With r2SCAN+rVV10 and r2SCAN, we obtain for BaAg2SnTe3S [P1] an effective e33 along the optimum direction of 0.40 C/m2, an abs(dh) of 7.0 pC/N, an effective g33 along the optimum direction of 414 mV m/N, a max. coupling kt² of 2.9 %, a maximum effective transverse piezoelectric coefficient e31,f of 1.02 C/m2 and an energy-harvesting figure of merit FOM_max of 6.0 GPa.
Calculations on βII-FeLi2SiO4 with r2SCAN+U and HSE06 yield an effective e33 along the optimum direction of 1.11 C/m2, a piezoelectric coefficient d33 maximized over crystal orientation of 11.1 pC/N, a largest shear piezoelectric strain coefficient of 14.2 pC/N, an abs(dh) of 2.3 pC/N, an effective g33 along the optimum direction of 134 mV m/N and a max. coupling kt² of 11.2 %.
With r2SCAN, we obtain for Ba3SrMg2Te2O12 [R3m] an effective e33 along the optimum direction of 0.19 C/m2, a piezoelectric coefficient d33 maximized over crystal orientation of 0.9 pC/N, a largest shear piezoelectric strain coefficient of 1.6 pC/N, an abs(dh) of 0.2 pC/N, an effective g33 along the optimum direction of 6.4 mV m/N and a max. coupling kt² of 0.1 %.
Calculations on Zn2TeSe [Cm] with r2SCAN+rVV10 and r2SCAN yield an effective e33 along the optimum direction of 0.03 C/m2, a piezoelectric coefficient d33 maximized over crystal orientation of 0.4 pC/N, a largest shear piezoelectric strain coefficient of 0.5 pC/N, an abs(dh) of 0.3 pC/N, an effective g33 along the optimum direction of 4.0 mV m/N and a max. coupling kt² of 0.0 %.
Calculations on CaTi2O10P2 [Fdd2] with r2SCAN yield an effective e33 along the optimum direction of 1.15 C/m2, a piezoelectric coefficient d33 maximized over crystal orientation of 5.8 pC/N, a largest shear piezoelectric strain coefficient of 8.6 pC/N, an abs(dh) of 4.5 pC/N, an effective g33 along the optimum direction of 31.9 mV m/N and a max. coupling kt² of 3.0 %.
With r2SCAN and HSE06, we obtain for Cu3O6As [Cmc21] an effective e33 along the optimum direction of 0.66 C/m2, a piezoelectric coefficient d33 maximized over crystal orientation of 2.7 pC/N, a largest shear piezoelectric strain coefficient of 3.0 pC/N, an abs(dh) of 5.2 pC/N, an effective g33 along the optimum direction of 24.7 mV m/N and a max. coupling kt² of 2.2 %.
With r2SCAN, we obtain for IrNb3P6O24 [R3] an effective e33 along the optimum direction of 0.23 C/m2, a piezoelectric coefficient d33 maximized over crystal orientation of 1.8 pC/N, a largest shear piezoelectric strain coefficient of 3.5 pC/N, an abs(dh) of 1.3 pC/N, an effective g33 along the optimum direction of 18.7 mV m/N and a max. coupling kt² of 0.3 %.
With r2SCAN+rVV10 and r2SCAN, we obtain for Nb3SBr7 [P3m1] an effective e33 along the optimum direction of 0.22 C/m2, a piezoelectric coefficient d33 maximized over crystal orientation of 6.3 pC/N, a largest shear piezoelectric strain coefficient of 6.4 pC/N, an abs(dh) of 5.0 pC/N, an effective g33 along the optimum direction of 134 mV m/N and a max. coupling kt² of 2.7 %.
Calculations on MgSb2F12 [C2] with r2SCAN+rVV10 and r2SCAN yield an effective e33 along the optimum direction of 0.06 C/m2, a piezoelectric coefficient d33 maximized over crystal orientation of 1.4 pC/N, a largest shear piezoelectric strain coefficient of 4.2 pC/N, an abs(dh) of 0.1 pC/N, an effective g33 along the optimum direction of 34.7 mV m/N and a max. coupling kt² of 0.1 %.
With r2SCAN+rVV10 and r2SCAN, we obtain for Ca4Sb2S [I-42d] an effective e33 along the optimum direction of 0.68 C/m2, a piezoelectric coefficient d33 maximized over crystal orientation of 17.4 pC/N, a largest shear piezoelectric strain coefficient of 57.8 pC/N, an abs(dh) of 0.0 pC/N, an effective g33 along the optimum direction of 72.1 mV m/N and a max. coupling kt² of 3.3 %.
With r2SCAN+rVV10 and r2SCAN, we obtain for Ba4O3 [P-43m] an effective e33 along the optimum direction of 0.11 C/m2, a piezoelectric coefficient d33 maximized over crystal orientation of 4.1 pC/N, a largest shear piezoelectric strain coefficient of 7.1 pC/N, an abs(dh) of 0.0 pC/N, an effective g33 along the optimum direction of 21.4 mV m/N and a max. coupling kt² of 0.1 %.
With r2SCAN, we obtain for SiO2 [C2221] an effective e33 along the optimum direction of 0.04 C/m2, a piezoelectric coefficient d33 maximized over crystal orientation of 0.7 pC/N, a largest shear piezoelectric strain coefficient of 4.8 pC/N, an abs(dh) of 0.0 pC/N, an effective g33 along the optimum direction of 19.9 mV m/N and a max. coupling kt² of 0.1 %.
With r2SCAN+rVV10 and r2SCAN, we obtain for SrMg2BiSb [P3m1] an effective e33 along the optimum direction of 0.01 C/m2, a piezoelectric coefficient d33 maximized over crystal orientation of 0.2 pC/N, a largest shear piezoelectric strain coefficient of 0.3 pC/N, an abs(dh) of 0.0 pC/N, an effective g33 along the optimum direction of 1.5 mV m/N and a max. coupling kt² of 0.0 %.
With r2SCAN+rVV10 and r2SCAN, we obtain for CuMgInTe3 [Cm] an effective e33 along the optimum direction of 0.09 C/m2, a piezoelectric coefficient d33 maximized over crystal orientation of 1.9 pC/N, a largest shear piezoelectric strain coefficient of 3.9 pC/N, an abs(dh) of 0.2 pC/N, an effective g33 along the optimum direction of 20.2 mV m/N and a max. coupling kt² of 0.1 %.
With r2SCAN+U and HSE06, we obtain for trigonal FePO4 an effective e33 along the optimum direction of 0.13 C/m2, a piezoelectric coefficient d33 maximized over crystal orientation of 4.8 pC/N, a largest shear piezoelectric strain coefficient of 9.6 pC/N, an abs(dh) of 0.0 pC/N, an effective g33 along the optimum direction of 85.0 mV m/N and a max. coupling kt² of 0.7 %.
With r2SCAN+rVV10 and r2SCAN, we obtain for SnAlCuSe4 [I-4] an effective e33 along the optimum direction of 0.19 C/m2, a piezoelectric coefficient d33 maximized over crystal orientation of 3.0 pC/N, a largest shear piezoelectric strain coefficient of 5.3 pC/N, an abs(dh) of 0.0 pC/N, an effective g33 along the optimum direction of 32.2 mV m/N and a max. coupling kt² of 0.5 %.
With r2SCAN+rVV10 and r2SCAN, we obtain for InCdAgS3 [Cm] an effective e33 along the optimum direction of 0.45 C/m2, a piezoelectric coefficient d33 maximized over crystal orientation of 10.6 pC/N, a largest shear piezoelectric strain coefficient of 19.5 pC/N, an abs(dh) of 0.3 pC/N, an effective g33 along the optimum direction of 120 mV m/N and a max. coupling kt² of 2.6 %.
With r2SCAN, we obtain for Al2Zn2S5 [P21] an effective e33 along the optimum direction of 0.25 C/m2, a piezoelectric coefficient d33 maximized over crystal orientation of 2.8 pC/N, a largest shear piezoelectric strain coefficient of 5.3 pC/N, an abs(dh) of 0.1 pC/N, an effective g33 along the optimum direction of 40.3 mV m/N and a max. coupling kt² of 0.9 %.
With r2SCAN+rVV10 and r2SCAN, we obtain for BaBS3 [P1] an effective e33 along the optimum direction of 0.29 C/m2, a piezoelectric coefficient d33 maximized over crystal orientation of 14.1 pC/N, a largest shear piezoelectric strain coefficient of 30.8 pC/N, an abs(dh) of 2.6 pC/N, an effective g33 along the optimum direction of 165 mV m/N and a max. coupling kt² of 1.8 %.
With r2SCAN+rVV10 and HSE06, we obtain for MnMg4Se5 [I-4] an effective e33 along the optimum direction of 0.26 C/m2, a piezoelectric coefficient d33 maximized over crystal orientation of 5.3 pC/N, a largest shear piezoelectric strain coefficient of 9.2 pC/N, an abs(dh) of 0.0 pC/N, an effective g33 along the optimum direction of 84.8 mV m/N and a max. coupling kt² of 1.3 %.
Calculations on ZnMn2SnO6 [R3] with r2SCAN+U and HSE06 yield an effective e33 along the optimum direction of 0.46 C/m2, a piezoelectric coefficient d33 maximized over crystal orientation of 3.5 pC/N, a largest shear piezoelectric strain coefficient of 8.0 pC/N, an abs(dh) of 0.1 pC/N, an effective g33 along the optimum direction of 25.1 mV m/N and a max. coupling kt² of 0.5 %.
With r2SCAN and HSE06, we obtain for CrBeNd3S7 [P63] an effective e33 along the optimum direction of 0.86 C/m2, a piezoelectric coefficient d33 maximized over crystal orientation of 12.3 pC/N, a largest shear piezoelectric strain coefficient of 14.2 pC/N, an abs(dh) of 3.1 pC/N, an effective g33 along the optimum direction of 85.5 mV m/N and a max. coupling kt² of 5.1 %.
With r2SCAN, we obtain for wurtz-stannite CdCu2SiSe4 an effective e33 along the optimum direction of 0.21 C/m2, a piezoelectric coefficient d33 maximized over crystal orientation of 2.7 pC/N, a largest shear piezoelectric strain coefficient of 4.1 pC/N, an abs(dh) of 0.5 pC/N, an effective g33 along the optimum direction of 28.1 mV m/N and a max. coupling kt² of 0.3 %.
With r2SCAN, we obtain for CuLa3SiS7 [P63] an effective e33 along the optimum direction of 0.46 C/m2, a piezoelectric coefficient d33 maximized over crystal orientation of 9.2 pC/N, a largest shear piezoelectric strain coefficient of 12.4 pC/N, an abs(dh) of 1.3 pC/N, an effective g33 along the optimum direction of 62.2 mV m/N and a max. coupling kt² of 1.5 %.